Computed values

Task: estimate the r2SCAN meta-GGA result for trigonal IrRuCaP₂ in P3₂21.
Answer: interband imaginary permittivity ε″ at 3 eV 13 and interband imaginary permittivity ε″ at 5 eV 8.0

Task: estimate the r2SCAN meta-GGA result for orthorhombic Ag₅IrSc₆ in Immm.
Answer: interband imaginary permittivity ε″ at 0.5 eV 65, interband imaginary permittivity ε″ at 0.75 eV 23, interband imaginary permittivity ε″ at 1 eV 14, interband imaginary permittivity ε″ at 1.25 eV 11, interband imaginary permittivity ε″ at 1.5 eV 9.8 and interband imaginary permittivity ε″ at 2 eV 8.1

Q: What does r2SCAN meta-GGA give for tetragonal TiMn₂Si in P4/mmm?
A: The interband imaginary permittivity ε″ at 3 eV is 16 and the interband imaginary permittivity ε″ at 5 eV is 11.

Task: estimate the r2SCAN meta-GGA result for orthorhombic Al₃Ru₄Mn in Pmmm.
Answer: interband imaginary permittivity ε″ at 3 eV 15 and interband imaginary permittivity ε″ at 5 eV 7.3

Q: What does r2SCAN meta-GGA give for trigonal Cu₃Ni₄Ti₂ in P3̄m1?
A: The interband imaginary permittivity ε″ at 3 eV is 21 and the interband imaginary permittivity ε″ at 5 eV is 7.6.

Task: estimate the r2SCAN meta-GGA result for orthorhombic Bi₂SnIn₈ in Immm.
Answer: interband imaginary permittivity ε″ at 0.5 eV 161, interband imaginary permittivity ε″ at 0.75 eV 110, interband imaginary permittivity ε″ at 1 eV 83, interband imaginary permittivity ε″ at 1.25 eV 69, interband imaginary permittivity ε″ at 1.5 eV 51 and interband imaginary permittivity ε″ at 2 eV 23

Task: estimate the r2SCAN meta-GGA result for orthorhombic GaZnAu₄ in Cmc2₁.
Answer: interband imaginary permittivity ε″ at 0.5 eV 97, interband imaginary permittivity ε″ at 0.75 eV 73, interband imaginary permittivity ε″ at 1 eV 64, interband imaginary permittivity ε″ at 1.25 eV 49, interband imaginary permittivity ε″ at 1.5 eV 36 and interband imaginary permittivity ε″ at 2 eV 19

Task: estimate the r2SCAN meta-GGA result for orthorhombic NiY₂ in Pnma.
Answer: interband imaginary permittivity ε″ at 3 eV 13 and interband imaginary permittivity ε″ at 5 eV 5.3

Task: estimate the r2SCAN meta-GGA result for orthorhombic Zr₆Hf₅Sc in Cmmm.
Answer: interband imaginary permittivity ε″ at 3 eV 14 and interband imaginary permittivity ε″ at 5 eV 7.7

Q: What does r2SCAN meta-GGA give for trigonal Ga₂Ru₃Pa in P3̄m1?
A: The interband imaginary permittivity ε″ at 0.5 eV is 21, the interband imaginary permittivity ε″ at 0.75 eV is 17, the interband imaginary permittivity ε″ at 1 eV is 22, the interband imaginary permittivity ε″ at 1.25 eV is 28, the interband imaginary permittivity ε″ at 1.5 eV is 28 and the interband imaginary permittivity ε″ at 2 eV is 22.

Q: What does r2SCAN meta-GGA give for orthorhombic PtSr₂Si₃ in Fmmm?
A: The interband imaginary permittivity ε″ at 3 eV is 12 and the interband imaginary permittivity ε″ at 5 eV is 5.7.

Task: estimate the r2SCAN meta-GGA result for Sc4RuRh2 in R-3m.
Answer: interband imaginary permittivity ε″ at 0.5 eV 83, interband imaginary permittivity ε″ at 0.75 eV 63, interband imaginary permittivity ε″ at 1 eV 46, interband imaginary permittivity ε″ at 1.25 eV 25, interband imaginary permittivity ε″ at 1.5 eV 21 and interband imaginary permittivity ε″ at 2 eV 12